DFT results

compound  symmetry  system  theory  remark  result
V5Pt3  P-4m2, no. 115  -  PBEsol  -  elastic constant C33 350.8 GPa; elastic constant C44 66.98 GPa; Poisson's ratio (Hill average) 0.353; longitudinal speed of sound in a polycrystal 5.282 km/s; transverse speed of sound in a polycrystal 2.517 km/s; elastic Debye temperature 351.9 K
RuB  P63/mmc  -  r2SCAN  -  density 9.216 g/cm³; mean distance to the nearest neighbour 2.118 Å; lattice constant a 3.384 Å; lattice constant c 4.067 Å; mean distance from the Ru site to its 6 nearest neighbours 2.202 Å
BaZnGa2Al  I-4m2, no. 119  uniaxially strained by -2% along [001]  PBEsol  -  lowest optical phonon at the zone centre (negative if imaginary) 69.57 cm⁻¹
NiPd2Zn  Fm-3m, no. 225  -  WC  -  magnetic moment 0.12 μB per atom
calcium nitride bromide  R-3m, no. 166  -  PET-OMAD-S (machine-learned potential)  -  elastic Debye temperature 397.1 K
Au2InSnSb2  R3m  -  rev-vdW-DF2  -  volume 26.5 Å³ per atom
As2ZrO5  Cmc21  -  optB86b-vdW  -  hole mass (harmonic mean over directions) 1.810 m_e
BaMgS2O8  R-3, no. 148  -  r2SCAN  -  hole mass (harmonic mean over directions) 2.867 m_e
Au3InBi2  I4/mmm, no. 139  -  r2SCAN  -  lowest optical phonon at the zone centre (negative if imaginary) 16.09 cm⁻¹
PbGe8Si3  P3m1, no. 156  -  r2SCAN  -  lattice constant a 4.022 Å; lattice constant c 20.01 Å; density 5.168 g/cm³; mean distance to the nearest neighbour 2.445 Å; shortest distance from Ge to its first shell of neighbours 2.397 Å; longest distance from Ge to its first shell of neighbours 2.713 Å
Ge2S3Se  Cm  -  rVV10  -  mean distance from S to its 2 nearest neighbours 2.274 Å
Bi2Te3-type indium sesquitelluride  -  uniaxial ε_[0001] = +2.4%, ε_⊥ = 0  r2SCAN+D3(BJ)  -  density of states within about 0.2 eV of the Fermi level 0.265 states/eV per atom; energy relative to the unstrained cell 1.607 meV/atom; uniaxial stress, positive in tension 0.661 GPa
Ge2Si  P-3m1, no. 164  -  PBEsol on HSE06 bands with spin–orbit coupling  -  electron mobility at 300 K (mean over directions) 900.2 cm²/(V s); electron mobility at 300 K (in the basal plane) 937.3 cm²/(V s); electron mobility at 300 K (along c) 826.2 cm²/(V s); hole mobility at 300 K (mean over directions) 3954 cm²/(V s); hole mobility at 300 K (in the basal plane) 5376 cm²/(V s); hole mobility at 300 K (along c) 1109 cm²/(V s)
KNa2Au3C6  C2/m  -  WC  doubtful: it includes the strain energy of another functional's geometry  energy of mixing from NaAuC2 and KAuC2 in the P4/mmm structure 14.97 meV/atom
GaAl3N4  Amm2, no. 38  (001) biaxial strain, ε = -1%  r2SCAN  without LO-TO splitting  highest zone-center phonon 749 cm⁻¹
In3GaP3As  Amm2, no. 38  (001) biaxial strain, ε = +1%  r2SCAN  -  energy relative to the unstrained cell 1.518 meV/atom; mean in-plane stress, positive in tension 0.963 GPa
CoNi2Cu  R-3m, no. 166  -  EAM (force field)  -  bulk modulus 161 GPa
Na2In3Br5  C2/m, no. 12  -  LDA  doubtful: it includes the strain energy of another functional's geometry  formation energy -1.15 eV per atom
NbIr2Cu  P4/mmm, no. 123  -  MS2  doubtful: it includes the strain energy of another functional's geometry  formation energy -0.34 eV per atom
RbNaSn2Cl6  R3, no. 146  -  PBEsol  -  bulk modulus 13 GPa
La4Cu2LiZnSi4  Imm2, no. 44  -  PBEsol  -  volume 21.3 Å³ per atom
PtPd3Mn4  I4/mmm  -2.4% uniaxial strain along [100]  HSE06  -  magnetic moment 0.00 μB per atom
CaNiZn  Imma  -  PBEsol  -  lowest optical phonon at the zone centre (negative if imaginary) 53.91 cm⁻¹; electron-phonon coupling constant λ 0.376; electrons' mean free path at 300 K 5.642 nm
body-centered cubic elemental ruthenium  -  -  PBEsol  -  density of states within about 0.2 eV of the Fermi level 1.916 states/eV per atom; mean Fermi velocity 3.727 10⁵ m/s; energy relative to the hcp structure 667.6 meV/atom